Computed values

At the DFT-r2SCAN level, In4NAs3 (Pmm2) shows a density of 5.881 g cm⁻³, an average nearest-neighbor distance ⟨dNN⟩ of 2.411 angstrom, a unit cell dimension a of 4.113 angstrom, a unit-cell parameter b of 8.327 angstrom, a unit cell dimension c of 5.755 angstrom and a mean distance between the In site and its first-shell neighbors of 2.429 angstrom.
According to DFT (LDA), InCuSSe (Cc, #9) has a formation energy of -0.48 eV/atom.
At the DFT-PBEsol level, ZnMg3Se4 (Amm2, #38) (-2% biaxial strain parallel to (010)) shows a strain energy Es of 4.873 meV/atom and an average in-plane stress (tensile positive) of -1.494 GPa.
According to PET-OMat-S (machine-learned potential), AlZn2CuLa (Imm2, #44) has a bulk modulus K of 71 GPa.
At the DFT-r2SCAN level, TeSO6 (R-3, #148) shows a volume of 9.5 Å³ per atom.
According to DFT-r2SCAN, Ba2ZnO3 (Pnma) has an electron effective mass of 0.36 m_e.
At the DFT-PBEsol level, ScTlCl2F4 (C2/m, #12) shows a Debye characteristic temperature from elastic data of 243.4 K.
According to DFT-r2SCAN, Au5Mn (P-62m, #189) has a density of electronic states g(E) within roughly 0.2 eV on either side of the Fermi level of 0.334 states/eV per atom, a spin polarization near EF of -19.51 % and a max. atomic spin moment ms of 4.436 Bohr magnetons.
According to DFT-PBEsol, FeS (P6_3/mmc, #194) (remark: without LO-TO splitting) has a top zone-centre optical mode of 359 cm^-1.
According to DFT-PBEsol, AlPd2ScSr (I-4m2, #119) has an in-plane ρλ product of 14.87 10⁻¹⁶ Ω m², an out-of-plane (c-axis) ρλ product of 18.15 10⁻¹⁶ Ω m², a Hill-averaged Poisson ratio of 0.361, a longitudinal sound speed in the polycrystalline material of 4.326 km/s, a polycrystalline transverse sound velocity of 2.018 km/s and a Debye characteristic temperature from elastic data of 244.6 K.
At the DFT-r2SCAN level, ZnCdMg2O4 (P-4m2, #115) (pressurized to 8 GPa) shows a unit cell dimension a of 3.248 angstrom, a unit cell dimension c of 9.213 angstrom, a density of 4.961 g cm⁻³, an average nearest-neighbor distance ⟨dNN⟩ of 1.964 angstrom, a shortest center-to-vertex distance in the Mg coordination polyhedron of 1.933 angstrom and a d_max from Mg to its first coordination shell of 1.933 angstrom.
At the DFT-r2SCAN level, AgAl7 (Cmmm) (on the lattice of CuAl7) shows an average nearest-neighbor distance ⟨dNN⟩ of 2.756 angstrom and a ⟨dNN⟩ (Ag site, 12-fold coordination) of 2.793 angstrom.
At the DFT-r2SCAN level, CoNi5 (P4/mmm) shows a magnetic moment per atom of 0.93 Bohr magnetons per atom.
At the DFT-HSE06 level, SnTi2Ca2SiO10 (C2, #5) shows a calculated direct band gap of 4.416 eV.
According to mBEEF, Al2GaAuLa (Imm2, #44) (remark: doubtful: it includes the strain energy of another functional's geometry) has a formation energy of -0.79 eV/atom.
According to SevenNet-0 (machine-learned potential), Ba2N2H (C2/c, #15) (+1% biaxial strain parallel to (001)) has a lowest optical phonon frequency at Γ (imaginary shown as negative) of 51.18 cm^-1.